DFT results

r2SCANh gives Na3Ag2AuF6 (C2/m) (+1.6% biaxial strain in the (001) plane, other dimensions held) a calculated band gap of 3.2 eV.
DFT (r2SCAN) gives AlPt$_{3}$Zr$_{2}$ (R$\bar{3}$m) a calculated band gap of 0.0 eV.
DFT (LDA) predicts that NaRa2O6Br (Fm-3m, no. 225) has a mean electron mass of 0.40 electron masses.
r2SCAN+D3(BJ) gives carbon diselenide (CSe$_{2}$) (R$\bar{3}$c) a calculated smallest direct gap of 2.506 eV.
LDA (VWN) predicts that Ag$_{5}$CaIn (I$\bar{4}$m2) has a density of states within about 0.2 eV of the Fermi level of 0.369 states/eV per atom.
DFT (r2SCAN) predicts that BaAlGaB2O7 (R3) has a density of 3.338 g/cm³, a mean distance to the nearest neighbour of 1.564 Å, a lattice constant a of 5.033 Å, a lattice constant c of 25.01 Å, a mean distance from Ga to its 4 nearest neighbours of 1.830 Å and a mean distance from Al to its 4 nearest neighbours of 1.742 Å.
DFT (r2SCAN) predicts that CaCoP$_{2}$Rh (I$\bar{4}$m2) (+3% shear strain between [110] and [001]) has a calculated band gap of 0.0 eV.
DFT (PBEsol) predicts that AuNa$_{3}$O (Pm$\bar{3}$m) (+3% biaxial strain in the (001) plane, other dimensions held) has a lowest optical phonon at the zone centre (negative if imaginary) of 71.83 cm⁻¹.